Compound	Symmetry	Functional	Theoretical smallest direct gap [eV]
rhombohedral Sc2In2AlN5	#166	GW (G0W0 from r²SCAN)	2.848
rhombohedral BaCaPCl	#160	PBEsol	1.315